First-principles data

Calculations on polar orthorhombic (Pca21) HfO2 with Gd on 6.25% of the cation sites and compensating vacancies on 1.56% of the O sites (clamped to the polar phase's (001) plane at -1% biaxial strain, in its own lowest orientation, one quasi-random Hf30Gd2O63 cell) with PBEsol (remark: not checked against measurements; 4f levels left out) yield a theoretical bandgap (counting any defect levels) of 3.4 eV. With optB86b-vdW, we obtain for a bilayer of MoSSe (Se-Mo-S from the bottom) on MoSSe (S-Mo-Se from the bottom) in AbA BcB stacking (under a vertical pressure of 2 GPa, sites lettered from the bottom, anions in capitals) (remark: not checked against measurements) a theoretical bandgap of 1.2 eV. With PBEsol, we obtain for N-substituted o-Hf0.5Zr0.5O2 (Pca2₁, polar) with N on 3.12% of anion sites and compensating vacancies on 1.56% of O sites (polar-phase (111) in-plane lattice, ε_∥ = -2%, this phase in its lowest-energy epitaxial orientation, single quasirandom Hf16Zr16O61N2 supercell) (remark: not checked against measurements) a theoretical bandgap (counting any defect levels) of 3.3 eV. Calculations on sphalerite-structure AlN:(Be,Ti) with 12.5 at.% Be and 12.5 at.% Ti relative to all cations (zero pressure, one Al36Be6Ti6N48 SQS) with HSE06 on r2SCAN+rVV10 geometries (remark: this method missed its lab check) yield a theoretical bandgap (counting any defect levels) of 3.4 eV.